MACE-MPA-0 (machine-learned potential) predicts that SiO₂ (space group Cc) (under biaxial strain of +1.6% in the (010) plane) has an energy relative to the unstrained cell of 2.233 meV/atom and a mean in-plane stress, positive in tension of 1.413 GPa. GFN1-xTB (tight binding) gives zincblende BeSe (space group F4̄3m) ([001], [110] shear strain component = +2.25%) an energy relative to the unstrained cell of 2.357 meV/atom and a shear stress of 1.974 GPa.